Au2SbTe2 [P-3m1]
functional: r²SCAN+rVV10
interband ε2 at 0.5 eV: 105
interband ε2 at 0.75 eV: 47
interband ε2 at 1 eV: 45
interband ε2 at 1.25 eV: 38
interband ε2 at 1.5 eV: 31
interband ε2 at 2 eV: 25